| formula | space group | theory | result |
|---|---|---|---|
| Ti3Nb4V2 | P-1 | DFT-r2SCAN | magnetic moment 0.0 μB/atom |
| Cs3KCd2Br8 | P-3m1 | r2SCAN+rVV10 | average volume per atom 40 Å³ per atom |